Simulation summary

When a (010)-oriented surface of ScY₂LaO₆ [Cm, no. 8] (7.4 Å film) is calculated with vdW-DF-C09, the theoretical Eg^dir is 3.391 eV.

When a (001)-oriented surface of CuScSe₂ [C2/m, no. 12] (11.7 Å film) is calculated with PBEsol, the theoretical Eg^dir is 0.732 eV.